rev-vdW-DF2//r2SCAN+rVV10 run on amorphous SiO2 surface bearing 4.1 OH groups per nm², bis(ethylbenzene)molybdenum adsorbed on a full inhibitor layer of butylphosphonic acid (bound by BuPO3H2 + OH* → PC4H10O3* + H2O; 3.4 per nm²), less one molecule per cell,, simulation cell cross-section 1.45 nm² (remark: not checked against measurements; a better pose may have been missed; one patch of a glass that a learned potential made; the slab has a lower form) finished: molecular adsorption energy (negative if bound) = -0.72 eV